Calculated properties

When CdMgMoWO8 (P2, #3) is calculated with r²SCAN (remark: doubtful: it includes the strain energy of another functional's geometry), the energy of mixing from CdMgW2O8 and CdMgMo2O8 in the P2 structure is 2.125 meV/atom.